Calculated properties

## monoclinic SrAgBiSe3 (#11), (010) facet, 8.4 Å thick
r2SCAN results
surface energy: 0.5 J m-2

## tetragonal Ag9In2Bi (#123)
PBEsol results
density of states within about 0.4 eV of the Fermi energy: 0.286 states/eV per atom

## Mg3La3PdAu2 (P31m), Y substituting for La, 1 in 9
r2SCAN results
energy of substitution: -0.1 eV

## 6H-zinc monosulfide, neutral zinc-site vacancy (VZn) (site 1 of 3), 36-site supercell, μ_Zn at the Zn-rich limit
LDA results
remark: doubtful: it includes the strain energy of another functional's geometry
energy of formation: 4.3 eV

## monoclinic Hg2Zn2SeTe3 (#6)
HSE06 results
calculated electronic gap between occupied and empty levels: 0.461 eV

## monoclinic Sc8PdCu2 (#12), (110) facet, 4.5 Å thick
PBEsol results
surface energy: 1.4 J m-2

## tetragonal CaCu8As4 (#87)
r²SCAN+rVV10 results
remark: doubtful: it includes the strain energy of another functional's geometry
enthalpy of formation: -0.2 eV atom⁻¹

## tetragonal lead(II) titanate
HSE06 results
calculated width of the largest electronic gap close to EF: 3.063 eV
calculated electronic gap between occupied and empty levels: 3.063 eV

## tetragonal CsRb2OsO4 (#119), osmium-site iridium (IrOs), sublattice concentration 1/4
r²SCAN+D3(BJ) results
total spin magnetic moment of the cell: 5 μB
maximum site-projected spin moment: 1.019 μB

## monoclinic MgZnGe3O8 (#8)
r2SCAN results
enthalpy of formation: -2.0 eV atom⁻¹

## Ti3Pd5 (P4/mmm), Nb substituting for Pd (next to 9 Pd and 5 Ti), 1 in 20
OFR2 results
density of states within about 0.4 eV of the Fermi energy: 0.829 states/eV per atom

## monoclinic Sn3S3Se2Te (#8), free-standing 2D crystal, 2-layer
rVV10 results
density of states within about 0.2 eV of the Fermi energy: 0.180 states/eV per atom

## trigonal IrNi2Sb6 (#162), (10-11) facet, 11.3 Å thick
optPBE-vdW results
electron work function: 4.7 eV

## hexagonal CaHg2 (#191), (11-20) facet, 7.3 Å thick
r2SCAN results
remark: doubtful
density of states within about 0.2 eV of the Fermi energy: 0.791 states/eV per atom

## cubic InSnBi (#216), (110) facet, 12.9 Å thick
PBEsol results
calculated band-gap energy: 0.0 eV

## hexagonal Nb4B2SnAs (#187), (11-20) facet, 8.3 Å thick
MACE-MPA-0 (machine-learned potential) results
surface energy: 2.2 J m-2

## orthorhombic MgHg4SeTe4 (#44)
HSE06 results
calculated lowest direct band-gap energy E_dir: 0.309 eV

## orthorhombic BaSnS3 (#62), (010) facet, 5.9 Å thick
r²SCAN+D3(BJ) results
ionization potential (IP): 5.8 eV

## yttrium tribromide, neutral yttrium-site vacancy (VY) in a sheet, 32-atom supercell
HSEsol results
E_vac − E_CBM: 5.8 eV

## CaScSe2 (P4/mmm)
WC results
remark: doubtful: it includes the strain energy of another functional's geometry
enthalpy of formation: -1.8 eV atom⁻¹

## monoclinic CaPd6Cu6 (#12), neutral palladium on the copper site (PdCu) (site 2 of 2), 26-atom cell, chemical potentials of the pure elements
PBEsol results
energy of formation: 0.3 eV

## orthorhombic Mg2InBi (#59), indium-site cadmium (CdIn), sublattice concentration 1/8
PBEsol results
remark: doubtful
energy of substitution: 0.1 eV

## LaY5Bi6 (C2/m), Ge substituting for Bi (site 2 of 2), 1 in 18
r2SCAN results
energy of substitution: 0.8 eV

## trigonal Ge2As2Te5 (#164), germanium-site palladium (PdGe), sublattice concentration 1/8
r2SCAN results
calculated electronic gap between occupied and empty levels: 0.000 eV